First-principles data

InBP2 (R3m) by PET-OMat-S (machine-learned potential) -> G_H 44.11 GPa, VRH-averaged elastic modulus E 112.5 GPa, stiffness matrix element C11 117.3 GPa, stiffness matrix element C12 41.50 GPa, stiffness matrix element C13 66.96 GPa, stiffness matrix element C33 209.5 GPa
CuInSn2P4 (I-4) by PET-MAD-S 1.6 (machine-learned potential) -> G_H 32.87 GPa, VRH-averaged elastic modulus E 84.97 GPa, stiffness matrix element C11 94.58 GPa, stiffness matrix element C12 54.48 GPa, stiffness matrix element C13 55.26 GPa, stiffness matrix element C33 95.67 GPa
SnHfO4 (P-421m) by SevenNet-l3i5 (machine-learned potential) -> G_H 87.10 GPa, VRH-averaged elastic modulus E 227.1 GPa, stiffness matrix element C11 238.5 GPa, stiffness matrix element C12 166.2 GPa, stiffness matrix element C13 143.3 GPa, stiffness matrix element C33 377.4 GPa
GaAlBAs3 (P3m1) by PBE -> G_H 48.54 GPa, VRH-averaged elastic modulus E 119.8 GPa, stiffness matrix element C11 135.7 GPa, stiffness matrix element C12 40.14 GPa, stiffness matrix element C13 36.24 GPa